DFT results

1. C8H18N2O4 (C2/m), at 3 GPa: HSE06+D3(BJ) computed minimum direct band gap 6.716 eV
2. MnSn2TaO8 (Immm): r²SCAN largest on-site spin moment 3.475 Bohr magnetons, energy per atom referenced to the Cmmm atomic arrangement 10.65 meV per atom